Calculated properties

| compound | space group | system | functional | remark | result |
|---|---|---|---|---|---|
| MnFe2Ge | R-3m, #166 | - | r²SCAN | - | density of states within about 0.4 eV of the Fermi level 0.853 states/eV per atom; spin polarisation near the Fermi level -27.22 %; largest spin moment on one atom 3.264 μB |
| Si4GeC3 | P-43m, #215 | Al incorporated on the Si sublattice, dopant: Al, 25% | PBE | doubtful: the average over energy may be far from the value at the Fermi level itself, and can even change the other way | density of states within about 0.4 eV of the Fermi level 0.230 states/eV per atom |
| WSi3C4 | P3m1, #156 | Al incorporated on the Si sublattice (site 3 of 6), dopant: Al, 5.56% | GFN1-xTB (tight binding) | - | density of states within about 0.4 eV of the Fermi level 0.284 states/eV per atom |
| ScS | Immm, #71 | Zr incorporated on the Sc sublattice, -0.75% equibiaxial strain parallel to (110), Zr doping level 25% | WC | - | density of states within about 0.4 eV of the Fermi level 0.536 states/eV per atom |